ordered VGe₀.₂₅Sn₀.₇₅ (Cm, #8) by DFT-PBEsol (remark: without LO-TO splitting) -> highest zone-center phonon 292 cm-1
EuSnNAs (P3m1, #156) by SevenNet-0 (machine-learned potential) (remark: without LO-TO splitting) -> highest zone-center phonon 357 cm-1